Simulation summary

cubic BaSrHfZrO6 (space group F-43m) | DD-RSH-CAM with spin-orbit coupling | calculated excess of the smallest direct bandgap over the fundamental bandgap at the DD-RSH-CAM level: 0.00 eV
tetragonal YAgTe2 (space group P-42_1m) | DD-RSH-CAM with spin-orbit coupling | calculated excess of the smallest direct bandgap over the fundamental bandgap at the DD-RSH-CAM level: 0.03 eV
Ba2TeBr2 (space group P-3m1) | DD-RSH-CAM with spin-orbit coupling | calculated excess of the smallest direct bandgap over the fundamental bandgap at the DD-RSH-CAM level: 0.28 eV
rhombohedral Mg3HgTe4 (space group R3m) | DD-RSH-CAM with spin-orbit coupling | calculated excess of the smallest direct bandgap over the fundamental bandgap at the DD-RSH-CAM level: 0.00 eV
monoclinic RbAg3Te2 (space group C2/m) | DD-RSH-CAM with spin-orbit coupling | calculated excess of the smallest direct bandgap over the fundamental bandgap at the DD-RSH-CAM level: 0.01 eV
monoclinic Ba2WO3F4 (space group Cc) | DD-RSH-CAM with spin-orbit coupling | calculated excess of the smallest direct bandgap over the fundamental bandgap at the DD-RSH-CAM level: 0.00 eV
monoclinic Ca2Mg2P3 (space group C2/m) | DD-RSH-CAM | calculated excess of the smallest direct bandgap over the fundamental bandgap at the DD-RSH-CAM level: 0.13 eV
calcium ferrite-type MgAl2O4 (space group Pnma) | DD-RSH-CAM | calculated excess of the smallest direct bandgap over the fundamental bandgap at the DD-RSH-CAM level: 0.00 eV
SrZnO2 (space group Pnma) | DD-RSH-CAM with spin-orbit coupling | calculated excess of the smallest direct bandgap over the fundamental bandgap at the DD-RSH-CAM level: 0.00 eV
triclinic BaGa2GeS6 (space group P1) | DD-RSH-CAM with spin-orbit coupling | calculated excess of the smallest direct bandgap over the fundamental bandgap at the DD-RSH-CAM level: 0.09 eV
rock-salt CaTe (space group Fm-3m) | DD-RSH-CAM with spin-orbit coupling | calculated excess of the smallest direct bandgap over the fundamental bandgap at the DD-RSH-CAM level: 1.38 eV
rhombohedral ScAl(BO3)2 (space group R-3) | DD-RSH-CAM | calculated excess of the smallest direct bandgap over the fundamental bandgap at the DD-RSH-CAM level: 0.37 eV